Simulation summary

ordered Sb$_{2}$Se$_{1.5}$Te$_{0.5}$S (space group Pm) by PBE+D3(BJ) → G$_{Hill}$ 23.06 GPa, Young's modulus E in the Hill approximation 57.25 GPa, highest Gamma-point phonon wavenumber of the calculated cell 241.8 cm-1, alloy formation enthalpy from the P2/m parent compounds Sb$_{4}$Se$_{3}$Te$_{3}$ and Sb$_{4}$Se$_{3}$S$_{3}$ -5.581 meV per atom, isotropic Poisson ratio (VRH) 0.241
L10 NiPt (space group P4/mmm), (110) surface, 9.5 Å film by DFT-r2SCAN (remark: doubtful: it includes the strain energy of another functional's geometry) → surface energy σ 2.3 J m-2
ordered Ba$_{0.5}$Sr$_{0.5}$ZrO$_{3}$ (space group I-42m), (100) face, 5.9-Å-thick slab by DFT-PBE → surface energy σ 0.9 J m-2
calcium hydride fluoride (space group F-43m), lanthanum replacing calcium, 1-in-8 replacement by DFT-PBEsol → cell parameter a 5.452 Å, ⟨d$_{NN}$⟩ (dopant site, 8-fold coordination) 2.413 Å, volume change per atom 3.046 %
ordered Mg$_{0.5}$Cd$_{0.5}$SnO$_{3}$ (space group R3), bismuth replacing tin (site 1 of 2), 1-in-8 replacement by DFT-r2SCAN → cell parameter a 5.428 Å, lattice parameter c 14.47 Å, ⟨d$_{NN}$⟩ (dopant site, 6-fold coordination) 2.226 Å, volume change per atom 1.899 %
SnAu, (10-10) film, ca. 8 Å thick by DFT-PBEsol → cell parameter a 4.336 Å, lattice parameter b 5.539 Å, average nearest-neighbor distance 2.780 Å, z$_{max}$ − z$_{min}$ of the atomic positions 5.848 Å
InSbTe$_{3}$ (space group R3m), sheet, 1L by PBEsol+D3(BJ) (remark: doubtful: it includes the strain energy of another functional's geometry) → E$_{f}$ 0.0 eV per atom
ordered MoSe$_{0.75}$S$_{0.25}$Te, sheet by DFT-PBEsol (remark: doubtful) → E$_{vac}$ − E$_{VBM}$ 5.7 eV
orthorhombic strontium zirconium oxide (space group Pnma), (100) face, 5.9-Å-thick slab by MACE-MPA-0 (machine-learned potential) → surface energy σ 0.9 J m-2
GeSc$_{2}$Te$_{4}$ (space group I-4m2), lead replacing scandium (site 2 of 2), 25% Pb substitution by DFT (LDA) → calculated maximum bandgap in the neighbourhood of the Fermi energy 0.290 eV, calculated energy gap between occupied and unoccupied states 0.000 eV
cadmium(II) sulfide (space group I-4m2), biaxially strained by -0.5% in the (001) plane by DFT-PBE → cell parameter a 4.174 Å, lattice parameter c 5.986 Å
Ga$_{2}$AlIn$_{3}$S$_{3}$Se$_{3}$ (space group Cm), sheet, 2L by PBEsol+D3 (remark: doubtful) → E$_{vac}$ − E$_{VBM}$ 5.0 eV
rutile (titania), (100) face, 9.2-Å-thick slab by DFT-PBE → E$_{vac}$ − E$_{CBM}$ 5.2 eV [observed: TiO2 (rutile, P42/mnm): electron affinity 3.9 eV (approximate)]
ordered GaP$_{0.4}$As$_{0.6}$ (space group R3m), (11-20) face, 6.0-Å-thick slab by DFT-PBE → E$_{vac}$ − E$_{CBM}$ 4.7 eV
Al$_{3}$Ag$_{2}$Ni (space group P4/mmm), neutral hydrogen in an interstitial position, supercell size: 24 atoms by WC → electronic density of states near the Fermi level (within about 0.4 eV) 0.296 states/eV per atom
GaInS$_{3}$ (space group Cm), (010) face, 7.6-Å-thick slab by r²SCAN+D3(BJ) → E$_{vac}$ − E$_{VBM}$ 6.5 eV